First-principles data

[PBE+D3(BJ)] beta-indium(II) selenide, input structure in space group P63/mmc: cell volume per atom = 29.5 Å³ per atom